compound	case	functional	remark	result
amorphous MoO$_{3}$ slab with a surface OH density of 4.1 per nm², modeling the native oxide on molybdenum	tricarbonyl(trimethylenemethane)ruthenium adsorbed on a full inhibitor layer of bis(dimethylamino)dimethylsilane (bound by SiMe2(NMe2)2 + H* → SiC4H12N* + C2H7N; 2.0 per nm²), less one molecule per cell,, slab cell with a surface area of 1.46 nm²	rev-vdW-DF2//r2SCAN+rVV10	not checked against measurements; one patch of a glass that a learned potential made; the reference layer relaxed to a lower form	molecular ΔE$_{ads}$ (negative for binding) -0.77 eV
amorphous HfO$_{2}$ film surface with an areal OH density of 6.7/nm²	reaction [C6H5N]H* + Y(MeCp)3 → [C6H5N]Y(MeCp)2* + MeCpH (Y(MeCp)3 = tris(methylcyclopentadienyl)yttrium) at a full inhibitor layer of aniline (bound by aniline + OH* → C6H6N* + H2O; 4.2 per nm²), slab cell with a surface area of 1.19 nm²	ωB97M-V//r2SCAN+rVV10	not checked against measurements; from a constrained structure, not a true saddle; one patch of a glass that a learned potential made	transition-state level, with the zero of energy at the separated reactants 2.70 eV; E$_{a}$ from the adsorbed state 3.73 eV
hydroxylated wurtzite ZnO(0001) (5.6 bridging OH/nm²)	reaction MoCl5 → MoCl4* + Cl* at a full inhibitor layer of aniline (bound by aniline + OH* → C6H6N* + H2O; 4.9 per nm²), less one molecule per cell,, slab cell with a surface area of 1.44 nm²	r2SCAN+rVV10	not checked against measurements; in the adsorbed product the ligand only bridges to the surface; other bonds change too; the inhibitors move aside, over an unknown barrier; the polar slab has an unscreened field	reaction energy before product desorption, relative to the separated reactants -1.41 eV
clean ruthenium (0001) surface	reaction SiH2(NEt2)2 → C8H21N2Si* + H* (by C-H scission; SiH2(NEt2)2 = bis(diethylamino)silane) at a full inhibitor layer of butanethiol (bound by BuSH → C4H9S* + ½ H2; 5.7 per nm²), lateral cell area 1.57 nm², under 10 Pa of gas	transition-state theory on optB88-vdW//r2SCAN+rVV10	not checked against measurements; a higher saddle may lie on the way; an unconfirmed saddle; the inhibitors move aside, over an unknown barrier; with estimated vibrations	Arrhenius activation energy of the surface reaction starting from the adsorbed state at 250 °C 3.04 eV; log k (base 10, k in s⁻¹) for the surface reaction from the adsorbed state at 250 °C -17.8; base-10 logarithm of the reverse rate coefficient in s⁻¹ at 250 °C 9.7; log10 of the reactive sticking coefficient at 250 °C -30.0
amorphous SiO2 with 4.1 OH per nm²	H2 adsorbed on a full inhibitor layer of butyltrihydroxysilane (bound by Si(nBu)(OH)3 + H* → SiC4H11O2* + H2O; 2.8 per nm²), 1.45 nm² cell	ωB97M-V//r2SCAN+rVV10	r2SCAN+rVV10 missed its lab check on layers' densities and losses; one patch of a glass that a learned potential made; the slab has a lower form	molecular ΔE$_{ads}$ (negative for binding) -0.09 eV
TiN(100) (clean surface)	reaction Ru(tmm)(CO)3 → Ru(tmm)(CO)2* + CO* (Ru(tmm)(CO)3 = tricarbonyl(trimethylenemethane)ruthenium) at a full inhibitor layer of dichlorodimethylsilane (bound by SiMe2Cl2 → SiC2H6Cl* + Cl*; 1.7 per nm²), less one molecule per cell,, slab cell with a surface area of 1.78 nm²	rev-vdW-DF2//r2SCAN+rVV10	not checked against measurements; from a constrained structure, not a true saddle; its electronic state is in doubt	E$_{a}$ from the adsorbed state 1.03 eV
pristine amorphous Al$_{2}$O$_{3}$	bis(ethylbenzene)molybdenum adsorbed, slab cell with a surface area of 1.11 nm²	transition-state theory on HSE06-D3(BJ)//r2SCAN+rVV10	not checked against measurements; crowded by its periodic images; includes a rearrangement of the surface; one patch of a glass that a learned potential made	Arrhenius activation energy of molecular desorption at 250 °C 1.74 eV; log10[k$_{des}$,mol (s⁻¹)] at 150 °C -1.7; log10[k$_{des}$,mol (s⁻¹)] at 250 °C 2.3; log10[k$_{des}$,mol (s⁻¹)] at 350 °C 5.0; log10[k$_{des}$,mol (s⁻¹)] at 450 °C 6.9
clean platinum (111) surface	reaction [C4H10O3P]* + Ru(tmm)(CO)3 → [C4H10O3P]Ru(tmm)(CO)2* + CO (Ru(tmm)(CO)3 = tricarbonyl(trimethylenemethane)ruthenium) at a full inhibitor layer of butylphosphonic acid (bound by BuPO3H2 → PC4H10O3* + ½ H2; 4.8 per nm²), less one molecule per cell,, slab cell with a surface area of 1.67 nm²	optB88-vdW//r2SCAN+rVV10	not checked against measurements; the reference layer relaxed to a lower form	reaction energy before product desorption, relative to the separated reactants 0.62 eV; overall energy change of reaction from isolated reactants to isolated products 0.93 eV
bare C54-TiSi2(001)	reaction HfCl4 → HfCl3* + Cl* at a full inhibitor layer of pyridine (bound by pyridine → C5H4N* + H*; 3.8 per nm²), less one molecule per cell,, 1.57 nm² cell, gas at 10 Pa	transition-state theory on rev-vdW-DF2//r2SCAN+rVV10	not checked against measurements; a higher saddle may lie on the way; the slab has a lower form; with estimated vibrations	Arrhenius activation energy of the surface reaction starting from the adsorbed state at 250 °C 1.58 eV; log k (base 10, k in s⁻¹) for the surface reaction from the adsorbed state at 250 °C -2.1; lg(r$_{f}$ / s⁻¹) per site, reverse reaction excluded, T = 250 °C -2.1
Ge(100)-(2×1) with H-Ge-Ge-H surface dimers (one H per dimer atom)	reaction Ge-H* + MoF6 → Ge-MoF5* + HF, slab cell with a surface area of 1.28 nm²	rev-vdW-DF2//r2SCAN+rVV10	r2SCAN+rVV10 missed its lab check on barriers; an electron probably moves on adsorption; the path was followed in a higher electronic state	E$_{a}$ from the adsorbed state 1.46 eV
amorphous Si3N4 with 4.3 NH2 and 4.3 NH per nm²	reaction Si(NCO)4 → SiC4N4O4* (in which the surface's Si-N bond parts), 1.16 nm² cell	rev-vdW-DF2//r2SCAN+rVV10	r2SCAN+rVV10 missed its lab check on barriers; its edge-sharing tetrahedra may be unusually reactive; one patch of a glass that a learned potential made; the adsorbed and transition states count from slightly different forms of the surface; the reference surface relaxed to a lower form; the slab has a lower form; the surface rearranged as it relaxed	E$_{a}$ from the adsorbed state 0.70 eV
clean copper (111) surface	reaction Ru(EtCp)2 → C14H17Ru* + H* (by C-H scission; Ru(EtCp)2 = bis(ethylcyclopentadienyl)ruthenium) at a full inhibitor layer of (dimethylamino)dimethyl(octyl)silane (bound by SiMe2(nOct)(NMe2) → SiC12H28N* + ½ H2; 1.3 per nm²), slab cell with a surface area of 1.48 nm²	r2SCAN+rVV10	not checked against measurements; an unconfirmed saddle; the inhibitors move aside, over an unknown barrier	transition-state level, with the zero of energy at the separated reactants 1.04 eV; E$_{a}$ from the adsorbed state 1.79 eV; transition-state destabilization by the inhibitor (positive if raised), inhibited minus uninhibited surface at their respective best sites 1.08 eV
bare cubic TaN(100), distorted	reaction Ru(chd)(CO)3 → RuC9H8O3* (in which its C bonds to the surface's N; Ru(chd)(CO)3 = tricarbonyl(1,3-cyclohexadiene)ruthenium), slab cell with a surface area of 1.54 nm²	rev-vdW-DF2//r2SCAN+rVV10	not checked against measurements; a structure isn't fully relaxed; its electronic state is in doubt; the ideal slab's distortion is peculiar to this cell	reaction energy before product desorption, relative to the separated reactants -2.29 eV
clean tungsten (110) surface	H2O adsorbed on a full inhibitor layer of aniline (bound by aniline → C6H6N* + ½ H2; 2.7 per nm²), lateral cell area 1.48 nm², under 10 Pa of gas	transition-state theory on r2SCAN+rVV10	this method missed its lab check on layers' densities and losses	log10 of the equilibrium fractional coverage by the intact molecule at 250 °C, ignoring reactions -7.4
native cobalt oxide, modelled as wurtzite CoO(0001) with 5.7 bridging OH/nm²	reaction O-[C6H11]* + MoCl5 → O-MoCl4* + [C6H11]Cl* at a full inhibitor layer of 3-hexyne (bound by hexyne + H* → C6H11*; 2.8 per nm²), less one molecule per cell,, slab cell with a surface area of 1.40 nm²	r2SCAN+rVV10	an unconfirmed saddle; its electronic state is in doubt	Bader charge of the reacting O atom at the transition state -1.01 e; Bader charge of the reacting C atom at the transition state 0.15 e; Bader charge of the reacting Mo atom at the transition state 1.95 e; Bader charge of the reacting Cl atom at the transition state -0.30 e
Si0.5Ge0.5(100), with OH on each dimer's Si and H on its Ge, on alternate sides of the row	reaction O-H* + Ru(tmm)(CO)3 → O-Ru(CO)3(tmm·H)* (Ru(tmm)(CO)3 = tricarbonyl(trimethylenemethane)ruthenium) at a full inhibitor layer of (dimethylamino)trimethylsilane (bound by SiMe3(NMe2) + H* → SiC3H9* + C2H7N; 3.3 per nm²), less one molecule per cell,, 1.22 nm² cell, gas at 10 Pa	transition-state theory on HSE06-D3(BJ)//r2SCAN+rVV10	not checked against measurements; one random arrangement of the alloy; the product can fall back, so it assumes a further step that takes 1 s; with estimated vibrations	log10(r$_{net}$ / s⁻¹) per site at 150 °C, competing reactions neglected -15.0; log10(r$_{net}$ / s⁻¹) per site at 250 °C, competing reactions neglected -14.9; log10(r$_{net}$ / s⁻¹) per site at 350 °C, competing reactions neglected -14.8
bare Mo(110)	MoO2Cl2 adsorbed on a full inhibitor layer of hexanethiol (bound by HexSH → C6H13S* + ½ H2; 5.9 per nm²), 1.54 nm² cell, gas at 10 Pa	transition-state theory on r2SCAN+rVV10	not checked against measurements; it binds more strongly between the inhibitors; with estimated vibrations	log10 of the equilibrium fractional coverage by the intact molecule at 400 °C, ignoring reactions -8.2
hydroxylated hexagonal La2O3(0001), with 10.0 OH per nm²	reaction HfCl4 → HfCl3* + Cl* at a full inhibitor layer of aniline (bound by aniline + OH* → C6H6N* + H2O; 3.3 per nm²), 1.20 nm² cell	optB88-vdW//r2SCAN+rVV10	not checked against measurements; a surface atom is drawn up, over an unknown barrier; other bonds change too; the slab has a lower form; the surface has many forms, and lower ones may exist	reaction energy before product desorption, relative to the separated reactants -1.21 eV
bare Cu(111) versus amorphous HfO2 with 6.7 OH per nm²	initial uptake of dicarbonyl(cyclopentadienyl)cobalt with no inhibitor, precursor at 10 Pa	transition-state theory on rev-vdW-DF2//r2SCAN+rVV10 (no better than guessing on published processes)	this method missed its lab check on sticking probabilities; first steps on ideal surfaces, not a film's selectivity; one patch of a glass that a learned potential made; the limits are for a further step that takes 1 s or no time; this approach missed its lab check on selectivity; uptake on Cu(111) may be too high; uptake on HfO2 is rough	lower bound on the uptake rate on Cu(111) relative to that on HfO$_{2}$ at 150 °C, as log10 11.2; lower bound on the uptake rate on Cu(111) relative to that on HfO$_{2}$ at 250 °C, as log10 6.7; lower bound on the uptake rate on Cu(111) relative to that on HfO$_{2}$ at 350 °C, as log10 5.7; orders of magnitude by which uptake on Cu(111) is faster than on HfO$_{2}$ at 150 °C, upper limit 16.4; orders of magnitude by which uptake on Cu(111) is faster than on HfO$_{2}$ at 250 °C, upper limit 14.1; orders of magnitude by which uptake on Cu(111) is faster than on HfO$_{2}$ at 350 °C, upper limit 12.3
model native oxide of W: a-WO$_{3}$, 4.1 OH nm⁻²	reaction C6H11O* + H2 → C6H12O + H* at a full inhibitor layer of 3-hexyne (bound by hexyne + H* → C6H11*; 2.7 per nm²), lateral cell area 1.46 nm², under 10 Pa of gas	transition-state theory on r2SCAN+rVV10	this method missed its lab check on layers' densities and losses; one patch of a glass that a learned potential made	Arrhenius activation energy of the surface reaction starting from the adsorbed state at 250 °C 2.31 eV; log₁₀ of the Arrhenius prefactor for the surface reaction starting from the adsorbed state, in s⁻¹, at 250 °C 11.1; log k (base 10, k in s⁻¹) for the surface reaction from the adsorbed state at 250 °C -11.2; base-10 logarithm of the reverse rate coefficient in s⁻¹ at 250 °C 1.9; log10 of the reactive sticking coefficient at 250 °C -24.8
Si(100)-(2×1) with H-Si-Si-H surface dimers (one H per dimer atom)	reaction Si-H* + Mo(NtBu)2(NMe2)2 → Si-NMe2* + MoH(NtBu)2(NMe2) (Mo(NtBu)2(NMe2)2 = bis(tert-butylimido)bis(dimethylamido)molybdenum), slab cell with a surface area of 2.36 nm²	HSE06-D3(BJ)//r2SCAN+rVV10	not checked against measurements	reaction energy before product desorption, relative to the separated reactants -0.67 eV; overall energy change of reaction from isolated reactants to isolated products -0.03 eV; energy required to desorb the gaseous product 0.64 eV
clean iridium (111) surface	reaction C4H9S* → C4H8 + SH* at a full inhibitor layer of butanethiol (bound by BuSH → C4H9S* + ½ H2; 5.7 per nm²), slab cell with a surface area of 1.59 nm²	rev-vdW-DF2//r2SCAN+rVV10	r2SCAN+rVV10 missed its lab check on layers' densities and losses; a structure isn't fully relaxed	energy barrier to reaction 1.55 eV